First-principles data

When Al6Te2Se3S (P3m1) (+2% biaxial strain in the (0001) plane) is calculated with HSE06+D3, the mean electron effective mass is 0.44 m_e.

We ran HSE06 on Sc2Rh4TlAl (P4/mmm) and found that its density of states within about 0.2 eV of the Fermi level is 0.130 states/eV per atom.